Within r2SCAN, the samarium indium germanide Sm2InGe2 in No. 127 is found to have a resistivity at 300 K (a) of 65 μΩ cm and a resistivity at 300 K (c) of 36 μΩ cm.
the manganese tin telluride MnSnTe2 in No. 166 (calculated at 300 K) was studied in r2SCAN+rVV10, where its median free path (heat carriers) equals 6.9 nm, its median speed (heat carriers) equals 1.6 km/s and its median lifetime (heat carriers) equals 4.0 ps.
Electrons as charge carriers in sodium zinc arsenide NaZn4As3 in No. 166 was studied in r2SCAN + spin-orbit coupling (remark: The undoped crystal's own electrons and holes change the coefficient by 10 μV/K or more up to 10¹⁹ per cm³ at 600 K and up to 10¹⁹ at 900 K, and the second set's often at heavier doping and lower temperature too. Those values hang on the gap, and on giving electrons and holes the same relaxation time. r2SCAN usually makes a gap too narrow. HSE06 gives these bands a gap of 0.66 eV), where its Seebeck coefficient at 900 K (doping 1e+18 per cm³) equals -188 μV/K, its Seebeck coefficient at 900 K (doping 1e+19 per cm³) equals -249 μV/K, its Seebeck coefficient at 900 K (doping 1e+20 per cm³) equals -255 μV/K and its Seebeck coefficient at 900 K (doping 1e+21 per cm³) equals -88 μV/K.
Within r2SCAN + spin-orbit coupling, electrons as charge carriers in mercury cadmium selenide HgCd2Se3 in No. 9 (remark: The undoped crystal's own electrons and holes change the coefficient by 10 μV/K or more up to 10¹⁸ per cm³ at 900 K, and the second set's often at heavier doping and lower temperature too. Those values hang on the gap, and on giving electrons and holes the same relaxation time. r2SCAN usually makes a gap too narrow. HSE06 gives these bands a gap of 0.81 eV) is found to have a Seebeck coefficient at 600 K (doping 1e+18 per cm³) of -220 μV/K and a Seebeck coefficient at 600 K (doping 1e+19 per cm³) of -92 μV/K.